Simulation summary

PbSe2 (I4/mcm), Ge substituting for Se, 1 in 16; r²SCAN; ΔE_sub: 1.64 eV
tetragonal IrTaCa (P4/nmm, no. 129), (101)-oriented surface, film thickness 7.5 Å; optPBE-vdW (remark: doubtful: it includes the strain energy of another functional's geometry); surface energy γ: 1.59 J/m2
hexagonal InV4C2As (P-6m2, no. 187), (11-20)-oriented surface, film thickness 7.6 Å; rev-vdW-DF2; average DOS within approximately ±0.2 eV of the Fermi level: 0.879 states/eV per atom
monoclinic Sb2AsS2 (C2/m, no. 12); r2SCAN-L (remark: doubtful: it includes the strain energy of another functional's geometry); enthalpy of formation: -0.22 eV per atom
tetragonal Ga4Ag5 (I4/mmm, no. 139); GGA-PBEsol; volume per atom: 16.9 Å³/atom
3C-SiC (F-43m), Re substituting for Si, 1 in 27; DD-PBE0 (remark: doubtful: the moment doesn't fit the electron count, so bands are partly filled on this k-mesh); calculated widest gap in the density of states around EF: 0.705 eV; calculated energy gap between occupied and unoccupied states: 0.000 eV; total spin moment per cell: 1.75 μB; largest local spin magnetic moment μ_spin: 1.393 μB [experiment: undoped SiC (3C, F-43m): band gap 2.36 eV (approximate)]
hexagonal PdPtMg4Ge2 (P-6m2, no. 187), (11-20)-oriented surface, film thickness 4.4 Å; MS-B86bl (remark: doubtful: it includes the strain energy of another functional's geometry); surface energy γ: 0.98 J/m2
tetragonal GaPdHf4 (P4/mcc, no. 124); HSE06; average DOS within approximately ±0.4 eV of the Fermi level: 0.782 states/eV per atom
cubic Ru6Hf2C (Fm-3m, no. 225), (111)-oriented surface, film thickness 18.3 Å; HSE06; average DOS within approximately ±0.2 eV of the Fermi level: 0.656 states/eV per atom
InAu2Th, (110) slab, about 12 Å thick, with mercury in place of the outermost gold; HSEsol; E_vac − EF: 4.05 eV
tetragonal Sn4AgPt3Sr2 (P-4m2, no. 115); GGA-PBEsol; average DOS within approximately ±0.4 eV of the Fermi level: 0.459 states/eV per atom
ilmenite NiTiO3 (R-3), Au substituting for Ti, 1 in 8; HSE06 (remark: doubtful); calculated widest gap in the density of states around EF: 1.151 eV
monoclinic ordered HfS0.75SeTe0.25 (Pm, no. 6), neutral Li interstitial defect, pure-element reservoirs, 24-atom supercell; LDA (remark: doubtful: it includes the strain energy of another functional's geometry); defect formation enthalpy ΔHf: -1.75 eV
β-SeO2 (Pmc21), Fe substituting for Se (site 1 of 2), 25% Fe; r²SCAN; total spin moment per cell: 4 μB; largest local spin magnetic moment μ_spin: 2.970 μB
orthorhombic germanium oxide (GeO2) (Ima2, no. 46), B atom occupying a Ge lattice site, 1 in every 12 substituted; GGA-PBEsol; total spin moment per cell: 1 μB; largest local spin magnetic moment μ_spin: 0.377 μB
tetragonal RhTa4Zr4 (I4/mmm, no. 139); r2SCAN-L (remark: doubtful: it includes the strain energy of another functional's geometry); mixing enthalpy with respect to I4/mmm Zr8Rh and I4/mmm Ta8Rh: 175.5 meV atom⁻¹